Simulation summary

Compound  Space group  System  Functional  Result  experiment
triclinic Cu<sub>4</sub>Bi<sub>2</sub>O  P-1  -  r2SCAN+rVV10  calculated bandgap energy 0.00 eV  -
Cr2SeS  P-6m2  -  r²SCAN  formation energy per atom -0.76 eV per atom  -
monoclinic Sr<sub>3</sub>WP<sub>4</sub>  C2/m  -  r²SCAN  atomic volume 27.1 Å³ per atom  -
Ba3FeTiN4  Cmce  -  r²SCAN  density 5.32 g/cm³; energy relative to competing phases -15 meV per atom; cohesion energy 4.92 eV per atom  -
triclinic MnInO(AsO<sub>4</sub>)  P-1  -  r2SCAN+U+rVV10  net magnetic moment μ 0.00 μ_B/atom  -
orthorhombic Ti<sub>3</sub>Sn  Cmcm  -  r²SCAN  density 6.04 g/cm³; energy relative to competing phases -43 meV per atom; cohesion energy 4.67 eV per atom; density of states at the Fermi level 0.55 per eV per atom  Ti3Sn (P63/mmc): density = 6 g/cm³
Ag2Cd5SnO8  I4/mmm  -  r²SCAN  modulus of rigidity 28 GPa; Young's modulus E 78 GPa  -
monoclinic Ga<sub>2</sub>CrO<sub>5</sub>  C2/m  -  r2SCAN+U  density 5.59 g/cm³; energy relative to competing phases 22 meV per atom; density of states at the Fermi level 0.05 per eV per atom  -
Co2NiPt  P4/mmm  -  r²SCAN  net magnetic moment μ 1.28 μ_B/atom  -
monoclinic KAl<sub>2</sub>TaO<sub>6</sub>  C2/m  -  r²SCAN  net magnetic moment μ 0.00 μ_B/atom  -
trigonal Li<sub>2</sub>GaGe  P-3m1  -  PBEsol  formation energy per atom -0.31 eV per atom  -
monoclinic Cu<sub>2</sub>ZnMnIn<sub>2</sub>O<sub>6</sub>  Pc  -  r2SCAN+U  maximum local magnetic moment 4.00 μB; magnetisation μ<sub>0M</sub> 0.00 T; energy advantage of parallel spin alignment over the best alternative arrangement -50 meV per magnetic atom  -
orthorhombic niobium digermanide  Cmcm  -  the learned potential PET-MAD, at its own relaxed structure and not DFT's  equilibrium volume predicted by a machine-learned interatomic potential 16.52 Å³ per atom; formation energy from a machine learning potential at its own optimized geometries -0.239 eV per atom; MLIP energy above competing phases (MLIP-relaxed structures) 92 meV per atom  NbGe2 (hexagonal, P6222): formation enthalpy = -87.1 kJ/mol (298 K, derived from disproportionation temperature and thermodynamic data)
zinc-blende GaBi  F-43m  no spin  r2SCAN+rVV10  density 7.34 g/cm³; cohesion energy 2.78 eV per atom; density of states at the Fermi level 0.051 per eV per atom  -
cubic Zr<sub>2</sub>Ir<sub>6</sub>B  Fm-3m  -  r²SCAN  modulus of rigidity 153 GPa; Young's modulus E 391 GPa  -
cubic Rh<sub>3</sub>Ge<sub>7</sub>  Im-3m  -  r²SCAN  formation energy per atom -0.26 eV per atom  -